Simulation summary

A (0001) surface slab of Cu3AgO2 (around 12 Å in thickness, indices relative to the ordered structure's axes, outermost O exchanged for Se) was studied in HSEsol, where its ionisation energy equals 6.03 eV.
Within HSE06+D3(BJ), a 2D sheet of GaInSe2 (space group P3m1) (1 monolayer) (remark: doubtful) is found to have an ionisation energy of 6.36 eV.